Simulation summary

[r2SCAN] Ti5Al2C3 (space group R-3m): E_form = -0.9 eV per atom